Sr₂Pd₃Si₂ [C2/m, #12] by r2SCAN -> absorption of a small sphere in water (400 to 700 nm) 21 μm²/μm³, absorption of a small sphere in water (700 to 1350 nm) 5.2 μm²/μm³
Ti₃Rh₂Zn₃ [P-62m, #189] by r2SCAN -> absorption of a small sphere in water (400 to 700 nm) 14 μm²/μm³, absorption of a small sphere in water (700 to 1350 nm) 4.6 μm²/μm³
LaPtAl₂ [Cmcm, #63] by r2SCAN -> absorption of a small sphere in water (400 to 700 nm) 20 μm²/μm³, absorption of a small sphere in water (700 to 1350 nm) 5.0 μm²/μm³
Y₂Zn₃Ga₅ [Ibam, #72] by r2SCAN -> absorption of a small sphere in water (400 to 700 nm) 11 μm²/μm³, absorption of a small sphere in water (700 to 1350 nm) 3.9 μm²/μm³
CaNi₄Ag [F-43m, #216] by r2SCAN -> absorption of a small sphere in water (400 to 700 nm) 19 μm²/μm³, absorption of a small sphere in water (700 to 1350 nm) 5.1 μm²/μm³
Zr₂PS₂ [R-3m, #166] by r2SCAN+rVV10 -> absorption of a small sphere in water (400 to 700 nm) 14 μm²/μm³, absorption of a small sphere in water (700 to 1350 nm) 7.1 μm²/μm³
La₂Ni₃Si₂ [C2/m, #12] by r2SCAN -> absorption of a small sphere in water (400 to 700 nm) 17 μm²/μm³, absorption of a small sphere in water (700 to 1350 nm) 5.7 μm²/μm³
MgZr2Pd3 [P-3m1] by r2SCAN -> absorption of a small sphere in water (400 to 700 nm) 24 μm²/μm³, absorption of a small sphere in water (700 to 1350 nm) 6.8 μm²/μm³
La₂PtZn₄Ge₃ [P-4m2, #115] by r2SCAN -> absorption of a small sphere in water (400 to 700 nm) 12 μm²/μm³, absorption of a small sphere in water (700 to 1350 nm) 5.0 μm²/μm³
Ba₃In₂Sn₄ [C2/m, #12] by r2SCAN -> absorption of a small sphere in water (400 to 700 nm) 11 μm²/μm³, absorption of a small sphere in water (700 to 1350 nm) 3.7 μm²/μm³
TiCoZnAl [F-43m, #216] by r2SCAN -> absorption of a small sphere in water (400 to 700 nm) 12 μm²/μm³, absorption of a small sphere in water (700 to 1350 nm) 3.2 μm²/μm³
ScZrAl2 [Cmmm] by r2SCAN -> absorption of a small sphere in water (400 to 700 nm) 17 μm²/μm³, absorption of a small sphere in water (700 to 1350 nm) 5.8 μm²/μm³
Y4ZnAl12 [Im-3m] by r2SCAN -> absorption of a small sphere in water (400 to 700 nm) 10 μm²/μm³, absorption of a small sphere in water (700 to 1350 nm) 3.8 μm²/μm³
Y2RuIrGa [Imm2] by r2SCAN -> absorption of a small sphere in water (400 to 700 nm) 14 μm²/μm³, absorption of a small sphere in water (700 to 1350 nm) 5.7 μm²/μm³
Mg₂PdBi [P4/mmm, #123] by r2SCAN -> absorption of a small sphere in water (400 to 700 nm) 22 μm²/μm³, absorption of a small sphere in water (700 to 1350 nm) 2.0 μm²/μm³
V₂Co₉Ga [P4/mmm, #123] by r2SCAN -> absorption of a small sphere in water (400 to 700 nm) 9.0 μm²/μm³, absorption of a small sphere in water (700 to 1350 nm) 2.6 μm²/μm³
Li₄Pd₃Si [R32, #155] by r2SCAN -> absorption of a small sphere in water (400 to 700 nm) 24 μm²/μm³, absorption of a small sphere in water (700 to 1350 nm) 6.7 μm²/μm³
ScZrS₂ [R3m, #160] by r2SCAN -> absorption of a small sphere in water (400 to 700 nm) 31 μm²/μm³, absorption of a small sphere in water (700 to 1350 nm) 5.6 μm²/μm³
Sc₃Zn₉Al₂ [Immm, #71] by r2SCAN -> absorption of a small sphere in water (400 to 700 nm) 15 μm²/μm³, absorption of a small sphere in water (700 to 1350 nm) 5.1 μm²/μm³
RhPd₆Au [P4/mmm, #123] by r2SCAN -> absorption of a small sphere in water (400 to 700 nm) 14 μm²/μm³, absorption of a small sphere in water (700 to 1350 nm) 2.8 μm²/μm³
Ti₄AgGaC₂ [P6₃/mmc, #194] by r2SCAN -> absorption of a small sphere in water (400 to 700 nm) 15 μm²/μm³, absorption of a small sphere in water (700 to 1350 nm) 6.7 μm²/μm³
BaMgIn₃ [I4mm, #107] by r2SCAN -> absorption of a small sphere in water (400 to 700 nm) 13 μm²/μm³, absorption of a small sphere in water (700 to 1350 nm) 4.5 μm²/μm³
ordered Li₂BaGe₀.₅Si₀.₅ [Pmm2, #25] by r2SCAN -> absorption of a small sphere in water (400 to 700 nm) 14 μm²/μm³, absorption of a small sphere in water (700 to 1350 nm) 2.7 μm²/μm³
SrRuIrGa₂ [I-4m2, #119] by r2SCAN -> absorption of a small sphere in water (400 to 700 nm) 19 μm²/μm³, absorption of a small sphere in water (700 to 1350 nm) 6.2 μm²/μm³
Ca₃Ga₈ [Immm, #71] by r2SCAN -> absorption of a small sphere in water (400 to 700 nm) 13 μm²/μm³, absorption of a small sphere in water (700 to 1350 nm) 6.1 μm²/μm³
Zr5CAs3 [P63/mcm] by r2SCAN -> absorption of a small sphere in water (400 to 700 nm) 14 μm²/μm³, absorption of a small sphere in water (700 to 1350 nm) 4.5 μm²/μm³
ordered PdSn₀.₅Ge₀.₅ [Pmn2₁, #31] by r2SCAN -> absorption of a small sphere in water (400 to 700 nm) 14 μm²/μm³, absorption of a small sphere in water (700 to 1350 nm) 4.6 μm²/μm³
ZnAl5 [Cm] by r2SCAN -> absorption of a small sphere in water (400 to 700 nm) 1.8 μm²/μm³, absorption of a small sphere in water (700 to 1350 nm) 0.56 μm²/μm³
Cu6InGe [Pmm2] by r2SCAN -> absorption of a small sphere in water (400 to 700 nm) 20 μm²/μm³, absorption of a small sphere in water (700 to 1350 nm) 2.9 μm²/μm³
Ba₃In₁₁ [Immm, #71] by r2SCAN -> absorption of a small sphere in water (400 to 700 nm) 14 μm²/μm³, absorption of a small sphere in water (700 to 1350 nm) 4.6 μm²/μm³
CeAuIn [P-62m, #189] by r2SCAN -> absorption of a small sphere in water (400 to 700 nm) 16 μm²/μm³, absorption of a small sphere in water (700 to 1350 nm) 4.3 μm²/μm³
Y₃Ir₂ [R-3c, #167] by r2SCAN -> absorption of a small sphere in water (400 to 700 nm) 14 μm²/μm³, absorption of a small sphere in water (700 to 1350 nm) 6.5 μm²/μm³